DFT results

We ran r2SCAN meta-GGA on an In atom (neighbours O at 2.10, 2.11, 2.20 and 2.21 Å; H at 1.82 Å; nearest metal In at 3.24 Å; 1.82 Å from the defect) at an O vacancy with one H 3.9 Å away (charge +1; as H on metal; the missing O was bonded to 1 In and 3 Zn; the metals nearest to the vacant site are Zn at 2.0 Å, Zn at 2.1 Å, Zn at 2.4 Å, In at 2.5 Å and In at 3.0 Å) in amorphous In-Ga-Zn oxide (In:Ga:Zn = 3:1:1) (remark: not checked against measurements; a learned potential made the glass; without the cell's charged background, about 0.2 eV higher per unit of positive charge; with the core hole its sign may differ) and found that its In 1s binding energy shift in the initial-state approximation, relative to the In mean in the pristine film is 0.44 eV and its In 1s BE shift (initial state only, same atom, defective minus pristine) is 0.35 eV. We ran HSE06 hybrid DFT on a nitrogen substitutional on oxygen next to a titanium substitutional on indium (N_O–Ti_In) in cubic In₂O₃ (charge +3, spin 1/2, on the In site with 6 O at a mean 2.19 Å, about C1 symmetry, nucleus: O with 1 N at 1.34 Å and 1 Ti at 1.98 Å, 1.34 Å from the atom with the most spin) and found that its site-projected net spin of p character (PAW sphere) is 0.219 electrons.